HSE06 hybrid DFT gives Cs2Sn2O3 [R-3m] a net magnetic moment μ of 0.0 μB per atom.
r2SCAN+rVV10 predicts that Pd₄Pt₂Au₃Bi [#139] has a net magnetic moment μ of 0.0 μB per atom.
r2SCAN meta-GGA predicts that NbVCo₂Si₂ [#115] has a net magnetic moment μ of 0.0 μB per atom.
HSEsol predicts that Rb₂BaCa₂HfO₆ [#12] has a net magnetic moment μ of 0.0 μB per atom.
HSE06 hybrid DFT gives Sr₄W₃O₁₃ [#2] a net magnetic moment μ of 0.0 μB per atom.
r2SCAN meta-GGA gives Fe10Pt17Al3 [C2] a net magnetic moment μ of 1.2 μB per atom.
r2SCAN meta-GGA gives TlInF4 [Pbcm] a net magnetic moment μ of 0.0 μB per atom.
r2SCAN+rVV10 gives ordered MoTe₁.₅Se₀.₅ [#6] a net magnetic moment μ of 0.0 μB per atom.
r2SCAN meta-GGA gives LiGdCu₈Sb₆F₄₈ [#148] (remark: the magnetic order is undecided) a net magnetic moment μ of 0.0 μB per atom.
r2SCAN meta-GGA predicts that Ta3Co8Ni [P4/mmm] has a net magnetic moment μ of 0.4 μB per atom.
r2SCAN meta-GGA predicts that FeRuAl₄ [#22] has a net magnetic moment μ of 0.0 μB per atom.
r2SCAN meta-GGA gives BaRh₂Zn₂ [#139] a net magnetic moment μ of 0.0 μB per atom.
r2SCANh gives Sc₃CrO₆ [#148] (remark: the magnetic order is undecided) a net magnetic moment μ of 0.0 μB per atom.
r2SCAN meta-GGA predicts that Co₂Pt₃Ga [#71] has a net magnetic moment μ of 0.8 μB per atom.
r2SCAN+rVV10 gives hafnon (hafnium orthosilicate) a net magnetic moment μ of 0.0 μB per atom.
DFT (PBEsol) predicts that Zr3Ta2AlC [Fd-3m] has a net magnetic moment μ of 0.0 μB per atom.
r2SCAN meta-GGA predicts that Na3PtAg2Sn3 [Cmc21] has a net magnetic moment μ of 0.0 μB per atom.
r2SCAN meta-GGA gives Zr4ON [I41md] a net magnetic moment μ of 0.0 μB per atom.
r2SCAN meta-GGA gives Co3Ga2 [P4/mmm] (remark: the magnetic order is undecided) a net magnetic moment μ of 0.5 μB per atom.
HSE06 hybrid DFT gives TiSiO₂F₄ [#67] a net magnetic moment μ of 0.0 μB per atom.
r2SCAN meta-GGA gives NaTi₃C₂O₂ [#166] a net magnetic moment μ of 0.0 μB per atom.
r2SCAN+rVV10 predicts that (CO2)(TeF6)2 [C2/m] has a net magnetic moment μ of 0.0 μB per atom.
r2SCAN+U predicts that KMnW₂O₈ [#2] (remark: the magnetic order is undecided) has a net magnetic moment μ of 0.3 μB per atom.
r2SCAN meta-GGA predicts that OsIrSiP₇ [#7] has a net magnetic moment μ of 0.0 μB per atom.